Calculated properties

In4NAs2P (R3m) / DFT-HSE06 / E_f: -0.1 eV atom⁻¹
lutetium sulfide (Lu2S3) (C2/c) / DFT-r2SCAN / theoretical bandgap energy: 2.0 eV [measured: Lu2S3 (corundum, R-3c): band gap = 3.18 eV]
CdHfN2 (I-42d), on the lattice of ZnHfN2 / DFT-PBEsol / ε(0): 10
Y2VAsO8 (I-4m2) / DFT-r2SCAN / E_f: -3.0 eV atom⁻¹
intermetallic YPt4Ag (F-43m) / WC / mean density of states in a window of roughly ±0.2 eV centred on EF: 0.739 states/eV per atom
TiIrAl3 (P3m1) / r²SCAN-L / volume: 17 Å^3/atom
SrTeF6 (C2/m) / SG4 (remark: doubtful: it includes the strain energy of another functional's geometry) / E_f: -2.7 eV atom⁻¹
CdSrBiAsO6 (R3) / PET-MAD-S 1.6 (machine-learned potential) / volume: 13 Å^3/atom
GaAlAsSb (Pmm2), biaxially strained by -0.5% in the (001) plane / DFT-PBEsol / lowest q = 0 optical phonon frequency ν_opt (minus sign if imaginary): 61.84 cm^-1 / orientation-averaged phonon thermal conductivity at room temperature: 29.88 W/m·K / lattice thermal conductivity (κxx + κyy + κzz)/3 at room temperature with one isotope per element: 30.34 W/m·K
intermetallic TiCo2Ni (Cmmm) / DFT-PBEsol / volume: 11 Å^3/atom
intermetallic ZrPdAg (I4mm) / SG4 / theoretical bandgap energy: 0.0 eV
rubidium palladium hydride (Rb2PdH6) (Fm-3m), -1.6% axial strain in the [110] direction / DFT (LDA) / volume: 16 Å^3/atom
GeO2 (I-4m2) / DFT-HSE06 / theoretical minimum direct band gap: 5.740 eV [measured: GeO2 (rutile, P42/mnm): band gap = 4.68 eV]
yttrium scandium nitride (YScN2) (P3m1) / M06 / theoretical bandgap energy: 1.6 eV
NaYSSe (R3m) / PBEsol on HSE06 bands+SOC / directionally averaged electron mobility at room temperature: 36.41 cm²/Vs / electron mobility in the ab plane at room temperature: 39.84 cm²/Vs / 300 K electron mobility along the crystallographic c-axis: 29.56 cm²/Vs
beryllium mercury zinc selenide (BeHg2Zn2Se5) (I-4m2), +1.2% axial strain in the [100] direction / DFT-PBEsol / ΔE vs. the undeformed cell: 0.672 meV per atom / stress along the uniaxial loading direction (positive for tension): 0.762 GPa